1. ordered ZnSn0.5Ge0.5N2 (Pc): GGA-PBE G_H 76.78 GPa, E_Hill 195.7 GPa
2. ordered YScHf0.5Zr0.5O5 (Cm): SevenNet-0 (machine-learned potential) G_H 51.44 GPa, E_Hill 138.3 GPa, ω_max(Γ) of the simulation cell 714.7 cm⁻¹, mixing energy relative to Y4HfZrO10 and Sc4HfZrO10 in the Amm2 structure 11.99 meV per atom, isotropic Poisson ratio (VRH) 0.345, polycrystalline longitudinal sound velocity 6.681 km/s
3. ordered Ge0.7Si0.3 (Imm2): PET-OMat-S (machine-learned potential) G_H 48.41 GPa, E_Hill 116.4 GPa, isotropic Poisson ratio (VRH) 0.203, theoretical Vickers hardness (H_v, empirical model) 7.310 GPa, polycrystalline longitudinal sound velocity 5.470 km/s, transverse acoustic velocity v_T in polycrystalline form 3.340 km/s
4. YScInN3 (Imm2): GGA-PBE G_H 95.03 GPa, E_Hill 239.6 GPa, isotropic Poisson ratio (VRH) 0.261, polycrystalline longitudinal sound velocity 6.920 km/s, transverse acoustic velocity v_T in polycrystalline form 3.938 km/s
5. ordered InAlAs0.75P0.25Bi (Imm2): PET-OMat-S (machine-learned potential) G_H 20.22 GPa, E_Hill 52.57 GPa, ω_max(Γ) of the simulation cell 326.4 cm⁻¹, mixing energy relative to InAlAsBi and InAlPBi in the Pmm2 structure 1.057 meV per atom
6. chalcopyrite magnesium silicon arsenide: r²SCAN+rVV10 G_H 31.65 GPa, E_Hill 82.04 GPa, C11 107.6 GPa, C12 47.05 GPa, C13 56.05 GPa, C33 76.28 GPa
7. Ta2WMoSi8 (Cmm2): PET-OMAD-S (machine-learned potential) G_H 139.2 GPa, E_Hill 335.8 GPa, isotropic Poisson ratio (VRH) 0.206
8. ordered AlP0.5Sb0.125As0.375 (R3m): PET-MAD-S 1.6 (machine-learned potential) G_H 40.52 GPa, E_Hill 101.7 GPa, C11 130.5 GPa, C12 41.88 GPa, C13 34.01 GPa, C33 141.1 GPa
9. ordered Mg0.5Zn0.5SiO3 (Cm): MACE-MPA-0 (machine-learned potential) G_H 50.49 GPa, E_Hill 124.3 GPa, ω_max(Γ) of the simulation cell 975.4 cm⁻¹
10. HfZrTi2Mo2N6 (Pm): MACE-MPA-0 (machine-learned potential) G_H 98.88 GPa, E_Hill 261.4 GPa, ω_max(Γ) of the simulation cell 537.9 cm⁻¹, mixing energy relative to ZrTiMoN3 and HfTiMoN3 in the Pm structure 2.288 meV per atom, isotropic Poisson ratio (VRH) 0.322, polycrystalline longitudinal sound velocity 6.739 km/s
11. AuCuSn2 (P-3m1): PET-MAD-S 1.6 (machine-learned potential) G_H 27.61 GPa, E_Hill 74.50 GPa, C11 111.1 GPa, C12 71.69 GPa, C13 56.21 GPa, C33 154.4 GPa
12. Ta4Zn5 (I4/mmm): PET-MAD-S 1.6 (machine-learned potential) G_H 63.37 GPa, E_Hill 165.1 GPa, C11 200.0 GPa, C12 89.06 GPa, C13 116.7 GPa, C33 214.4 GPa